[WC] Fe2NiPt3(001) slab in P2/m, film thickness 6.6 Å: DOS near EF (about ±0.2 eV) = 1.134 states/eV per atom, spin polarisation of the electronic states near the Fermi level = -57.59 %, largest local spin magnetic moment μ_spin = 3.143 μ_B
[optB86b-vdW] Si4Ge3C in P-43m, neutral C-on-Ge antisite, 32-atom cell, from the pure elements (remark: doubtful: it includes the strain energy of another functional's geometry): defect formation energy = 0.92 eV
[vdW-DF2] C38-type manganese aluminum germanide(100) slab, film thickness 9.7 Å: magnetization M = 0.77 μB/atom
[PBE0@PBE] ordered CdSe0.5Te0.5(11-20) slab in P3m1, film thickness 4.5 Å: electron affinity (EA) = 2.99 eV
[r²SCAN] O9Sc4Y2 in R3, point defect V(Sc) (q = 0) (5-fold site), 60-atom cell, μi = μi(pure element): defect formation energy = 12.08 eV
[PBEsol] GeSiW(100) slab in I4mm, film thickness 6.5 Å: DOS near EF (about ±0.2 eV) = 0.735 states/eV per atom
[rev-vdW-DF2] InS2Se2Ta(001) slab in P21/c, film thickness 9.5 Å (remark: doubtful: it includes the strain energy of another functional's geometry): surface energy γ = 0.20 J/m^2
[r²SCAN] nickel subsulphide(0001) slab in R32, film thickness 4.7 Å: DOS near EF (about ±0.2 eV) = 1.157 states/eV per atom
[PBEsol] BaAg2HfO4 in C2/m, (010) surface, 6.8 Å film: surface energy γ = 0.41 J/m^2
[PBE+D3(BJ)] Hg3SeTe2 in I-4m2, point defect As(Se), site fraction 1/5: theoretical HOMO-LUMO gap = 0.000 eV
[PBE] Al10NbW in P312, point defect Nb(Al) (q = 0) (site 1 of 5), 36-atom cell, μi = μi(pure element): defect formation energy = -0.79 eV
[HSE06@PBE] ordered Hg0.5Zn0.5S(11-20) slab in P3m1, film thickness 3.9 Å: theoretical band gap Eg = 3.24 eV